Crystal & Symmetry & Functional & Result \\
\hline
Pd1 Sc1 & No. 221 & r2SCAN & electrical resistivity due to phonon scattering at 300 K in the direction of highest conductivity, calculated with r²SCAN 10.77 μΩ cm \\
Ag3 La1 Y2 & No. 164 & r2SCAN & electrical resistivity due to phonon scattering at 300 K in the direction of highest conductivity, calculated with r²SCAN 28.45 μΩ cm; maximum-to-minimum directional resistivity ratio from the r²SCAN functional 1.18; phonon contribution to the resistivity at 77 K (Ziman formula, r2SCAN meta-GGA) 6.97 μΩ cm; temperature coefficient of the phonon-limited resistivity at 300 K in r2SCAN 0.341 % per K; Drude relaxation time at 300 K (r2SCAN) 8.3 fs; plasma energy ħω_p (r2SCAN) 4.33 eV \\
Os2 P2 Yb1 & No. 139 & r2SCAN & electrical resistivity due to phonon scattering at 300 K in the direction of highest conductivity, calculated with r²SCAN 8.12 μΩ cm; maximum-to-minimum directional resistivity ratio from the r²SCAN functional 2.06; phonon contribution to the resistivity at 77 K (Ziman formula, r2SCAN meta-GGA) 1.80 μΩ cm; temperature coefficient of the phonon-limited resistivity at 300 K in r2SCAN 0.38 % per K; Drude relaxation time at 300 K (r2SCAN) 28.6 fs; plasma energy ħω_p (r2SCAN) 3.72 eV \\
Os1 Ta2 Tc2 Zr1 & No. 164 & r2SCAN & electrical resistivity due to phonon scattering at 300 K in the direction of highest conductivity, calculated with r²SCAN 4.56 μΩ cm; maximum-to-minimum directional resistivity ratio from the r²SCAN functional 1.01; phonon contribution to the resistivity at 77 K (Ziman formula, r2SCAN meta-GGA) 0.58 μΩ cm; temperature coefficient of the phonon-limited resistivity at 300 K in r2SCAN 0.374 % per K; Drude relaxation time at 300 K (r2SCAN) 40.2 fs; plasma energy ħω_p (r2SCAN) 5.16 eV \\
Ag1 Bi1 Pd2 & No. 225 & r2SCAN & electrical resistivity due to phonon scattering at 300 K in the direction of highest conductivity, calculated with r²SCAN 22.95 μΩ cm \\
As1 Cu2 Ge1 Sr1 & No. 107 & r2SCAN & electrical resistivity due to phonon scattering at 300 K in the direction of highest conductivity, calculated with r²SCAN 16.97 μΩ cm; maximum-to-minimum directional resistivity ratio from the r²SCAN functional 1.26; phonon contribution to the resistivity at 77 K (Ziman formula, r2SCAN meta-GGA) 3.46 μΩ cm; temperature coefficient of the phonon-limited resistivity at 300 K in r2SCAN 0.351 % per K; Drude relaxation time at 300 K (r2SCAN) 13.3 fs; plasma energy ħω_p (r2SCAN) 4.49 eV \\
C1 I1 Sc2 & No. 194 & r2SCAN & electrical resistivity due to phonon scattering at 300 K in the direction of highest conductivity, calculated with r²SCAN 54.04 μΩ cm; maximum-to-minimum directional resistivity ratio from the r²SCAN functional 2.3; phonon contribution to the resistivity at 77 K (Ziman formula, r2SCAN meta-GGA) 5.78 μΩ cm; temperature coefficient of the phonon-limited resistivity at 300 K in r2SCAN 0.42 % per K; Drude relaxation time at 300 K (r2SCAN) 9.1 fs; plasma energy ħω_p (r2SCAN) 2.83 eV \\
Lu2InH2 & I4/mmm & r2SCAN & electrical resistivity due to phonon scattering at 300 K in the direction of highest conductivity, calculated with r²SCAN 16.86 μΩ cm; maximum-to-minimum directional resistivity ratio from the r²SCAN functional 2.14; phonon contribution to the resistivity at 77 K (Ziman formula, r2SCAN meta-GGA) 4.21 μΩ cm; temperature coefficient of the phonon-limited resistivity at 300 K in r2SCAN 0.369 % per K; Drude relaxation time at 300 K 12.7 fs; plasma energy ħω_p (r2SCAN) 4.33 eV \\
rock salt ScSb & - & r2SCAN & electrical resistivity due to phonon scattering at 300 K in the direction of highest conductivity, calculated with r²SCAN 16.80 μΩ cm; maximum-to-minimum directional resistivity ratio from the r²SCAN functional 1; phonon contribution to the resistivity at 77 K (Ziman formula, r2SCAN meta-GGA) 2.22 μΩ cm; temperature coefficient of the phonon-limited resistivity at 300 K in r2SCAN 0.37 % per K; Drude relaxation time at 300 K (r2SCAN) 42.0 fs; plasma energy ħω_p (r2SCAN) 2.63 eV \\
Al2 Li1 Pd1 & No. 225 & r2SCAN & electrical resistivity due to phonon scattering at 300 K in the direction of highest conductivity, calculated with r²SCAN 5.79 μΩ cm; maximum-to-minimum directional resistivity ratio from the r²SCAN functional 1; phonon contribution to the resistivity at 77 K (Ziman formula, r2SCAN meta-GGA) 0.69 μΩ cm; temperature coefficient of the phonon-limited resistivity at 300 K in r2SCAN 0.39 % per K; Drude relaxation time at 300 K 16.0 fs; plasma energy ħω_p (r2SCAN) 7.27 eV \\
Be3 Si1 Zr2 & No. 59 & r2SCAN & electrical resistivity due to phonon scattering at 300 K in the direction of highest conductivity, calculated with r²SCAN 23.43 μΩ cm; maximum-to-minimum directional resistivity ratio from the r²SCAN functional 1.11; phonon contribution to the resistivity at 77 K (Ziman formula, r2SCAN meta-GGA) 2.31 μΩ cm; temperature coefficient of the phonon-limited resistivity at 300 K 0.429 % per K; Drude relaxation time at 300 K (r2SCAN) 12.1 fs; plasma energy ħω_p (r2SCAN) 4.07 eV \\
Mg2 Pt4 Si1 & No. 123 & r2SCAN & electrical resistivity due to phonon scattering at 300 K in the direction of highest conductivity, calculated with r²SCAN 5.31 μΩ cm; maximum-to-minimum directional resistivity ratio from the r²SCAN functional 1.21; phonon contribution to the resistivity at 77 K (Ziman formula, r2SCAN meta-GGA) 1.09 μΩ cm; temperature coefficient of the phonon-limited resistivity at 300 K in r2SCAN 0.36 % per K; Drude relaxation time at 300 K (r2SCAN) 20.8 fs; plasma energy ħω_p (r2SCAN) 6.26 eV \\
cubic Laves phase NaPt2 & - & r2SCAN & electrical resistivity due to phonon scattering at 300 K in the direction of highest conductivity, calculated with r²SCAN 11.13 μΩ cm; maximum-to-minimum directional resistivity ratio from the r²SCAN functional 1; phonon contribution to the resistivity at 77 K (Ziman formula, r2SCAN meta-GGA) 2.15 μΩ cm; temperature coefficient of the phonon-limited resistivity at 300 K in r2SCAN 0.35 % per K; Drude relaxation time at 300 K (r2SCAN) 14.3 fs; plasma energy ħω_p (r2SCAN) 5.55 eV \\
Pb1 Sc2 Te1 & No. 187 & r2SCAN & electrical resistivity due to phonon scattering at 300 K in the direction of highest conductivity, calculated with r²SCAN 33.45 μΩ cm; maximum-to-minimum directional resistivity ratio from the r²SCAN functional 1.6; phonon contribution to the resistivity at 77 K (Ziman formula, r2SCAN meta-GGA) 5.66 μΩ cm; temperature coefficient of the phonon-limited resistivity at 300 K in r2SCAN 0.36 % per K; Drude relaxation time at 300 K (r2SCAN) 23.2 fs; plasma energy ħω_p (r2SCAN) 2.35 eV \\
inverse perovskite La3InN & - & r2SCAN & electrical resistivity due to phonon scattering at 300 K in the direction of highest conductivity, calculated with r²SCAN 40.15 μΩ cm; maximum-to-minimum directional resistivity ratio from the r²SCAN functional 1; phonon contribution to the resistivity at 77 K (Ziman formula, r2SCAN meta-GGA) 6.85 μΩ cm; temperature coefficient of the phonon-limited resistivity at 300 K in r2SCAN 0.37 % per K; Drude relaxation time at 300 K 12.8 fs; plasma energy ħω_p (r2SCAN) 3.08 eV \\
In1 Rh2 Sc1 & No. 225 & r2SCAN & electrical resistivity due to phonon scattering at 300 K in the direction of highest conductivity, calculated with r²SCAN 8.82 μΩ cm; maximum-to-minimum directional resistivity ratio from the r²SCAN functional 1; phonon contribution to the resistivity at 77 K (Ziman formula, r2SCAN meta-GGA) 1.32 μΩ cm; temperature coefficient of the phonon-limited resistivity at 300 K in r2SCAN 0.36 % per K; Drude relaxation time at 300 K 56.4 fs; plasma energy ħω_p (r2SCAN) 3.14 eV \\
Au1 In2 Sr1 & No. 63 & r2SCAN & electrical resistivity due to phonon scattering at 300 K in the direction of highest conductivity, calculated with r²SCAN 19.43 μΩ cm; maximum-to-minimum directional resistivity ratio from the r²SCAN functional 1.37; phonon contribution to the resistivity at 77 K (Ziman formula, r2SCAN meta-GGA) 4.95 μΩ cm; temperature coefficient of the phonon-limited resistivity at 300 K in r2SCAN 0.342 % per K; Drude relaxation time at 300 K (r2SCAN) 12.7 fs; plasma energy ħω_p (r2SCAN) 4.10 eV \\
Cs2Au & I4/mmm & r2SCAN & electrical resistivity due to phonon scattering at 300 K in the direction of highest conductivity, calculated with r²SCAN 36.12 μΩ cm; maximum-to-minimum directional resistivity ratio from the r²SCAN functional 2.12; phonon contribution to the resistivity at 77 K (Ziman formula, r2SCAN meta-GGA) 10.91 μΩ cm; temperature coefficient of the phonon-limited resistivity at 300 K in r2SCAN 0.335 % per K; Drude relaxation time at 300 K (r2SCAN) 25.3 fs; plasma energy ħω_p (r2SCAN) 2.10 eV \\
LiPdPtZn & F-43m & r2SCAN & electrical resistivity due to phonon scattering at 300 K in the direction of highest conductivity, calculated with r²SCAN 3.45 μΩ cm; maximum-to-minimum directional resistivity ratio from the r²SCAN functional 1; phonon contribution to the resistivity at 77 K (Ziman formula, r2SCAN meta-GGA) 0.60 μΩ cm; temperature coefficient of the phonon-limited resistivity at 300 K in r2SCAN 0.37 % per K; Drude relaxation time at 300 K (r2SCAN) 32.5 fs; plasma energy ħω_p (r2SCAN) 6.61 eV \\
Nb3Re & P4/mmm & r2SCAN & electrical resistivity due to phonon scattering at 300 K in the direction of highest conductivity, calculated with r²SCAN 6.23 μΩ cm; maximum-to-minimum directional resistivity ratio from the r²SCAN functional 1.05; phonon contribution to the resistivity at 77 K (Ziman formula, r2SCAN meta-GGA) 0.81 μΩ cm; temperature coefficient of the phonon-limited resistivity at 300 K in r2SCAN 0.37 % per K; Drude relaxation time at 300 K (r2SCAN) 13.5 fs; plasma energy ħω_p (r2SCAN) 7.58 eV \\
Rh3Tl2S2 & R-3m & r2SCAN & electrical resistivity due to phonon scattering at 300 K in the direction of highest conductivity, calculated with r²SCAN 75.66 μΩ cm \\
B4 Ho1 Sc1 & No. 71 & r2SCAN & electrical resistivity due to phonon scattering at 300 K in the direction of highest conductivity, calculated with r²SCAN 11.95 μΩ cm; maximum-to-minimum directional resistivity ratio from the r²SCAN functional 1.15; phonon contribution to the resistivity at 77 K (Ziman formula, r2SCAN meta-GGA) 0.75 μΩ cm; temperature coefficient of the phonon-limited resistivity at 300 K 0.502 % per K; Drude relaxation time at 300 K (r2SCAN) 14.0 fs; plasma energy ħω_p (r2SCAN) 5.28 eV \\
Li1 Ni1 Zn2 & No. 225 & r2SCAN & electrical resistivity due to phonon scattering at 300 K in the direction of highest conductivity, calculated with r²SCAN 5.31 μΩ cm; maximum-to-minimum directional resistivity ratio from the r²SCAN functional 1; ρph(77 K) from Ziman's resistivity formula 0.85 μΩ cm; temperature coefficient of the phonon-limited resistivity at 300 K in r2SCAN 0.37 % per K; Drude relaxation time at 300 K (r2SCAN) 15.0 fs; plasma energy ħω_p (r2SCAN) 7.84 eV \\
Ga3 Pt2 & No. 164 & r2SCAN & electrical resistivity due to phonon scattering at 300 K in the direction of highest conductivity, calculated with r²SCAN 18.18 μΩ cm \\